| compound | case | functional | remark | result |
|---|---|---|---|---|
| Si-N cleavage reaction in the SiN_x wet etch by aqueous H2SO4 (model cluster Si(NHSiH3)2(OH)-NHSiH3) | 3 further explicit waters, etchant at 1 mol/L, its parts already together, associative path | ωB97M-V/SMD//B3LYP-D4 | this method missed its lab check | Gibbs energy of the reactant complex relative to the separated reactants (25 °C) 2.9 kJ/mol; Gibbs energy of the first transition state relative to the separated reactants (Si-O forms, 25 °C) 19.1 kJ/mol; Gibbs energy of the first intermediate relative to the separated reactants (adduct, 25 °C) 12.9 kJ/mol; Gibbs energy of the second intermediate relative to the separated reactants (adduct, 25 °C) 12.2 kJ/mol; Gibbs energy of the second transition state relative to the separated reactants (H transfer, 25 °C) 13.4 kJ/mol; Gibbs energy of the third intermediate relative to the separated reactants (adduct, 25 °C) -10.8 kJ/mol |
| Si(OH)3–OSiF3 + H2O (aqueous Si–O cleavage assisted by H3PO4, SiO2 cluster model) | 3 further explicit waters, etchant at 1 mol/L, associative path | ωB97M-V/SMD//B3LYP-D4 | this method missed its lab check | Gibbs energy of the reactant complex relative to the separated reactants (25 °C) 9.6 kJ/mol; Gibbs energy of the first transition state relative to the separated reactants (Si-O forms, 25 °C) 51.8 kJ/mol; Gibbs energy of the first intermediate relative to the separated reactants (adduct, 25 °C) 49.5 kJ/mol; Gibbs energy of the second intermediate relative to the separated reactants (adduct, 25 °C) 61.5 kJ/mol; Gibbs energy of the third transition state relative to the separated reactants (Si-O breaks and H transfer, 25 °C) 78.6 kJ/mol; Gibbs energy of the product complex relative to the separated reactants (25 °C) 37.4 kJ/mol |
| the aqueous cleavage of the Si-N bond of Si(NH2)2F-NHSiH3 (a cluster model of silicon nitride) by HF2⁻ | 2 further explicit waters, etchant at 1 mol/L, associative path | r²SCAN-D4/SMD//B3LYP-D4 | this method missed its lab check | Gibbs energy of the reactant complex relative to the separated reactants (25 °C) 17.4 kJ/mol; Gibbs energy of the first transition state relative to the separated reactants (Si-F forms, 25 °C) 43.9 kJ/mol; Gibbs energy of the first intermediate relative to the separated reactants (adduct, 25 °C) 0.6 kJ/mol; Gibbs energy of the second transition state relative to the separated reactants (2 H transfers, 25 °C) -1.7 kJ/mol; Gibbs energy of the second intermediate relative to the separated reactants (adduct, 25 °C) -35.7 kJ/mol; Gibbs energy of the third transition state relative to the separated reactants (Si-F forms, 25 °C) 22.3 kJ/mol |
| aqueous cleavage of the Si-Si bond of SiH3-SiH3 (a cluster model of silicon) by F⁻ | 3 further explicit waters, etchant at 1 mol/L, associative path | LC-ωPBE-D3(BJ)/SMD//B3LYP-D4 | this method missed its lab check | Gibbs energy of the reactant complex relative to the separated reactants (25 °C) 32.5 kJ/mol; Gibbs energy of the first transition state relative to the separated reactants (Si-F forms, 25 °C) 64.7 kJ/mol; Gibbs energy of the first intermediate relative to the separated reactants (adduct, 25 °C) 64.3 kJ/mol; Gibbs energy of the second intermediate relative to the separated reactants (with the bond broken and a new group on the center, 25 °C) 108.8 kJ/mol; Gibbs energy of the third intermediate relative to the separated reactants (with the bond broken and a new group on the center, 25 °C) 100.2 kJ/mol; Gibbs energy of the fourth transition state relative to the separated reactants (H transfer, 25 °C) 104.5 kJ/mol |
| aqueous-phase scission of the yttrium–oxygen bond in YF2(H2O)-OY(OH)2(H2O) (a molecular model for Y2O3) by the HF2⁻ ion | 3 further explicit waters, etchant at 1 mol/L, a path on which the metal first binds the new group | ωB97M-V/C-PCM//B3LYP-D4 | this method missed its lab check; includes the metal's uptake of water; the metal may hold too few waters; forms with a further bridge, which can be much lower, were left out | Gibbs energy of the reactant complex relative to the separated reactants (25 °C) -135.7 kJ/mol; Gibbs energy of the first transition state relative to the separated reactants (Y-F forms, 25 °C) -125.2 kJ/mol; Gibbs energy of the first intermediate relative to the separated reactants (with the bond whole and a new group other than water on the metal, 25 °C) -200.6 kJ/mol; Gibbs energy of the second transition state relative to the separated reactants (Y-F forms, 25 °C) -147.0 kJ/mol; Gibbs energy of the second intermediate relative to the separated reactants (with the bond whole and a new group other than water on the metal, 25 °C) -218.0 kJ/mol; Gibbs energy of the product complex relative to the separated reactants (25 °C) -158.9 kJ/mol |
| wet-etch step in which aqueous F⁻ breaks the Si-O bond of the SiO2 cluster model Si(OH)3-OSiH3 | no further explicit waters, etchant at 1 mol/L, associative path | PBE0-D3(BJ)/SMD//B3LYP-D4 | this method missed its lab check; with so few waters the separated reactants lie too high, so the etchant seems too reactive | Gibbs energy of the reactant complex relative to the separated reactants (25 °C) -46.2 kJ/mol; Gibbs energy of the first transition state relative to the separated reactants (Si-F forms, 25 °C) -21.6 kJ/mol; Gibbs energy of the intermediate relative to the separated reactants (adduct, 25 °C) -49.2 kJ/mol; Gibbs energy of the second transition state relative to the separated reactants (Si-O breaks, 25 °C) -11.3 kJ/mol; Gibbs energy of the product complex relative to the separated reactants (25 °C) -38.6 kJ/mol |
| aqueous oxidation of the Si-Si bond of SiH3-SiH3 (a cluster model of silicon) by peracetic acid | 3 further explicit waters, etchant at 1 mol/L, one-step oxidation | ωB97M-V/C-PCM//B3LYP-D4 | this method missed its lab check | Gibbs energy of the reactant complex relative to the separated reactants (25 °C) 32.4 kJ/mol; Gibbs energy of the transition state relative to the separated reactants (2 Si-O bonds form, Si-Si breaks, O-O breaks and H transfer, 25 °C) 133.7 kJ/mol; Gibbs energy of the product complex relative to the separated reactants (25 °C) -477.1 kJ/mol |
| aqueous cleavage of the Si-H bond of SiH(SiH3)2-H (a cluster model of silicon) by HO2⁻ (keeping its O-O bond) | 3 further explicit waters, etchant at 1 mol/L, associative path | DLPNO-CCSD(T)/CBS//B3LYP-D4 plus ωB97M-V/SMD solvation | this method missed its lab check | Gibbs energy of the reactant complex relative to the separated reactants (25 °C) 27.3 kJ/mol; Gibbs energy of the first transition state relative to the separated reactants (Si-O forms, 25 °C) 35.3 kJ/mol; Gibbs energy of the intermediate relative to the separated reactants (adduct, 25 °C) 26.1 kJ/mol; Gibbs energy of the second transition state relative to the separated reactants (Si-H breaks and H transfer, 25 °C) 80.7 kJ/mol; Gibbs energy of the product complex relative to the separated reactants (25 °C) -34.2 kJ/mol |
| Si(OSiH3)2F–OSiH3 + H2O (aqueous Si–O cleavage, SiO2 cluster model) | 3 further explicit waters, in pure water, associative path | ωB97M-V/SMD//B3LYP-D4 | this method missed its lab check | Gibbs energy of the reactant complex relative to the separated reactants (25 °C) 20.8 kJ/mol; Gibbs energy of the first transition state relative to the separated reactants (Si-O forms, 25 °C) 45.3 kJ/mol; Gibbs energy of the first intermediate relative to the separated reactants (adduct, 25 °C) 36.9 kJ/mol; Gibbs energy of the second transition state relative to the separated reactants (2 H transfers, 25 °C) 63.9 kJ/mol; Gibbs energy of the second intermediate relative to the separated reactants (adduct, 25 °C) 60.5 kJ/mol; Gibbs energy of the third intermediate relative to the separated reactants (adduct, 25 °C) 51.3 kJ/mol |
| Si-N cleavage reaction in the SiN_x wet etch by aqueous H3PO4 (model cluster Si(OH)3-NHSiF3) | 3 further explicit waters, etchant at 1 mol/L, associative path | r²SCAN-D4/SMD//B3LYP-D4 | this method missed its lab check | Gibbs energy of the reactant complex relative to the separated reactants (25 °C) 11.6 kJ/mol; Gibbs energy of the first transition state relative to the separated reactants (Si-O forms, 25 °C) 38.2 kJ/mol; Gibbs energy of the first intermediate relative to the separated reactants (adduct, 25 °C) 25.9 kJ/mol; Gibbs energy of the second transition state relative to the separated reactants (H transfer, 25 °C) 41.1 kJ/mol; Gibbs energy of the second intermediate relative to the separated reactants (adduct, 25 °C) 31.1 kJ/mol; Gibbs energy of the third transition state relative to the separated reactants (H transfer, 25 °C) 55.3 kJ/mol |
| aqueous cleavage of the Si-O bond of Si(OH)2-O in the ring Si(OH)2O(SiH2O) (a cluster model of strained SiO2) by acid hydrolysis with H3O⁺ | 3 further explicit waters, etchant at 1 mol/L, associative path | LC-ωPBE-D3(BJ)/SMD//B3LYP-D4 | this method missed its lab check; probably too high, as the hydronium must stay beside the bond | Gibbs energy of the reactant complex relative to the separated reactants (25 °C) 32.9 kJ/mol; Gibbs energy of the first transition state relative to the separated reactants (Si-O forms, 25 °C) 52.3 kJ/mol; Gibbs energy of the first intermediate relative to the separated reactants (adduct, 25 °C) 42.4 kJ/mol; Gibbs energy of the second transition state relative to the separated reactants (H transfer, 25 °C) 40.6 kJ/mol; Gibbs energy of the second intermediate relative to the separated reactants (adduct, 25 °C) 38.2 kJ/mol; Gibbs energy of the third transition state relative to the separated reactants (Si-O breaks and 3 H transfers, 25 °C) 48.3 kJ/mol |
| wet chemical oxidation of the Ge-Si bond in SiGe (cluster model Ge(SiH3)3-SiH3) by aqueous H2O2 | 3 further explicit waters, etchant at 1 mol/L, one-step oxidation | r²SCAN-D4/SMD//B3LYP-D4 | this method missed its lab check | Gibbs energy of the reactant complex relative to the separated reactants (25 °C) 28.3 kJ/mol; Gibbs energy of the transition state relative to the separated reactants (Ge-O forms, Si-O forms, Ge-Si breaks, O-O breaks and 3 H transfers, 25 °C) 94.2 kJ/mol; Gibbs energy of the product complex relative to the separated reactants (25 °C) -370.2 kJ/mol |
| aqueous-phase H2O2/NH3 oxidation of the Si–Si bond in a Si(OH)3-SiH3 cluster representing silicon | 3 further explicit waters, etchant at 1 mol/L, its parts already together, multistep oxidation | PBE0-D3(BJ)/SMD//B3LYP-D4 | this method missed its lab check | Gibbs energy of the reactant complex relative to the separated reactants (25 °C) 18.2 kJ/mol; Gibbs energy of the first transition state relative to the separated reactants (Si-O forms, 25 °C) 49.5 kJ/mol; Gibbs energy of the intermediate relative to the separated reactants (adduct, 25 °C) 33.9 kJ/mol; Gibbs energy of the second transition state relative to the separated reactants (Si-O forms, Si-Si breaks, O-O breaks and H transfer, 25 °C) 47.2 kJ/mol; Gibbs energy of the product complex relative to the separated reactants (25 °C) -507.0 kJ/mol |
| Si–H bond-breaking reaction of the model silicon cluster Si(SiH3)2(OH)-H with OH⁻ in water | 3 further explicit waters, etchant at 1 mol/L, associative path | PBE0-D3(BJ)/SMD//B3LYP-D4 | this method missed its lab check | Gibbs energy of the reactant complex relative to the separated reactants (25 °C) -14.7 kJ/mol; Gibbs energy of the first transition state relative to the separated reactants (Si-O forms, 25 °C) 44.0 kJ/mol; Gibbs energy of the intermediate relative to the separated reactants (adduct, 25 °C) 19.6 kJ/mol; Gibbs energy of the second transition state relative to the separated reactants (Si-H breaks and 2 H transfers, 25 °C) 37.1 kJ/mol; Gibbs energy of the product complex relative to the separated reactants (25 °C) -76.3 kJ/mol |
| wet-etch step in which aqueous F⁻ breaks the Sn-O bond of the SnO2 cluster model Sn(OH)3-OSn(OH)3 | 3 further explicit waters, etchant at 1 mol/L, a path on which the metal first binds the new group | ωB97M-V/SMD//B3LYP-D4 | this method missed its lab check; includes the metal's uptake of water; the metal may hold too few waters; forms with a further bridge, which can be much lower, were left out | Gibbs energy of the reactant complex relative to the separated reactants (25 °C) -66.9 kJ/mol; Gibbs energy of the first transition state relative to the separated reactants (Sn-F forms and 2 H transfers, 25 °C) -31.1 kJ/mol; Gibbs energy of the intermediate relative to the separated reactants (with the bond whole and a new group other than water on the metal, 25 °C) -53.0 kJ/mol; Gibbs energy of the second transition state relative to the separated reactants (Sn-O breaks, 25 °C) -50.0 kJ/mol; Gibbs energy of the product complex relative to the separated reactants (25 °C) -77.0 kJ/mol |
| Si-Si oxidation by H2O2(aq) at SiH(OH)-Si (edge of H-passivated Si10 cage, Si(100) cluster model) | 3 further explicit waters, etchant at 1 mol/L, multistep oxidation | PBE0-D3(BJ)/SMD//B3LYP-D4 | this method missed its lab check | Gibbs energy of the reactant complex relative to the separated reactants (25 °C) 18.1 kJ/mol; Gibbs energy of the first intermediate relative to the separated reactants (adduct, 25 °C) 70.8 kJ/mol; Gibbs energy of the second transition state relative to the separated reactants (H transfer, 25 °C) 75.8 kJ/mol; Gibbs energy of the second intermediate relative to the separated reactants (adduct, 25 °C) 68.6 kJ/mol; Gibbs energy of the third transition state relative to the separated reactants (Si-O forms, Si-Si breaks, O-O breaks and 3 H transfers, 25 °C) 74.3 kJ/mol; Gibbs energy of the product complex relative to the separated reactants (25 °C) -465.0 kJ/mol |